{"compound": "baddeleyite-type TiO2", "space_group": "P21/c", "system": "under biaxial strain of -1.5% in the (001) plane", "method": "DFT-r2SCAN", "strain energy per atom [meV atom⁻¹]": 5.971, "average in-plane normal stress (+ tensile, − compressive) [GPa]": -6.748}
{"compound": "Cs2LiAlCl6", "space_group": "Fm-3m", "system": "pressure: 1.5 GPa", "method": "GW (G0W0@HSE06)", "theoretical bandgap [eV]": 7.13}
{"compound": "Th2N2ClF", "space_group": "R3m", "method": "DFT-r2SCAN", "density ρ [g/cm³]": 7.987, "average nearest-neighbor distance ⟨dNN⟩ [Å]": 2.486, "mean separation ⟨d⟩ between fluorine and its 10 closest neighbors [Å]": 2.978, "mean separation ⟨d⟩ between chlorine and its 10 closest neighbors [Å]": 3.231}
{"compound": "Mo2Co", "space_group": "I4/mcm", "method": "DFT-HSE06", "remark": "without LO-TO splitting", "highest-frequency Γ mode without LO–TO splitting [cm⁻¹]": 364}
{"compound": "Hg2AsI2", "space_group": "P-1", "method": "r2SCAN+D3(BJ)-ATM", "E_f [eV atom⁻¹]": -0.39}
{"compound": "Sc3Pd2Ni", "space_group": "P4/mmm", "system": "uniaxial strain ε = -3% along [110]", "method": "DFT-r2SCAN", "length of lattice vector a [Å]": 3.189, "cell length c [Å]": 10.00, "density ρ [g/cm³]": 6.640, "average nearest-neighbor distance ⟨dNN⟩ [Å]": 2.744, "shortest bond length from Sc to its first coordination sphere [Å]": 2.697, "d_max from Sc to its first coordination shell [Å]": 3.455}
{"compound": "NbCo3Al2", "space_group": "P4/mmm", "method": "DFT-r2SCAN", "remark": "without LO-TO splitting", "highest-frequency Γ mode without LO–TO splitting [cm⁻¹]": 397}
{"compound": "InPOS3", "space_group": "P1", "method": "DFT-PBEsol", "volume per atom [A^3/atom]": 22.5}
{"compound": "CsKAuAs", "space_group": "Ama2", "method": "HSEsol+SOC", "isotropic aggregate VS [km s⁻¹]": 1.107, "Debye temperature ΘD from the average sound velocity [K]": 116.0}
{"compound": "Zr3Si", "space_group": "Pm-3n", "method": "DFT (LDA)", "volume per atom [A^3/atom]": 19.0}
{"compound": "Zr2Ti2PbAs", "space_group": "I4mm", "method": "DFT-PBEsol", "lowest ω_opt(Γ) (< 0 if imaginary) [cm⁻¹]": 90.95}
{"compound": "Mg4AgAl", "space_group": "I422", "method": "PET-OMAD-S (machine-learned potential)", "elastic constant C44 [GPa]": 24.50, "isotropic Poisson ratio (VRH)": 0.335, "polycrystalline P-wave velocity [km s⁻¹]": 4.895, "isotropic aggregate VS [km s⁻¹]": 2.438, "Debye temperature ΘD from the average sound velocity [K]": 297.8}
{"compound": "Au2ZrAl", "space_group": "P4/mmm", "method": "HISS", "theoretical bandgap [eV]": 0.00}
{"compound": "Tl2H2I3Br", "space_group": "Fmm2", "method": "DFT-PBEsol", "remark": "without LO-TO splitting", "highest-frequency Γ mode without LO–TO splitting [cm⁻¹]": 1127}
{"compound": "GaAlNP", "space_group": "Pmc21", "method": "PBEsol on HSE06 bands + SOC", "electron mobility (directional average, 300 K) [cm2/V·s]": 731.9, "orientation-averaged mobility of holes at 300 K [cm2/V·s]": 94.05}
{"compound": "L12 FePd3", "space_group": "Pm-3m", "system": "pressure: 7.5 GPa", "method": "MS-PBEl", "theoretical bandgap [eV]": 0.00, "experiment": "FePd3 (Pm-3m) at ambient pressure: band gap = 0 eV (a metal, no gap)"}
{"compound": "RbAuSeS", "space_group": "Pmc21", "method": "mTASK", "effective mass of electrons [mₑ]": 0.77}
{"compound": "Sc2S2Te", "space_group": "R3m", "method": "r2SCAN+rVV10", "E_f [eV atom⁻¹]": -1.92}
{"compound": "PbZrF6", "space_group": "Fm-3m", "method": "DFT-r2SCAN", "remark": "without LO-TO splitting", "highest-frequency Γ mode without LO–TO splitting [cm⁻¹]": 616}
{"compound": "MoS3", "space_group": "Imma", "system": "-1% biaxial strain in the (001) plane", "method": "DFT-r2SCAN", "lowest ω_opt(Γ) (< 0 if imaginary) [cm⁻¹]": -187.1}
{"compound": "Ca3At4I2", "space_group": "P-1", "method": "PET-MAD-S 1.6+D3(BJ) (machine-learned potential)", "compression modulus [GPa]": 13}
{"compound": "MgCd3S4", "space_group": "R3m", "system": "under biaxial strain of -3% in the (10-10) plane", "method": "DFT-PBEsol", "remark": "without LO-TO splitting", "highest-frequency Γ mode without LO–TO splitting [cm⁻¹]": 373}
{"compound": "SrNiCu2", "space_group": "R3m", "method": "DFT-PBEsol", "ρ(300 K) [μΩ·cm]": 6.2}
{"compound": "Na", "space_group": "Im-3m", "method": "DFT-PBEsol", "theoretical bandgap [eV]": 0.00, "experiment": "band gap = 0 eV (bcc, a metal, no gap)"}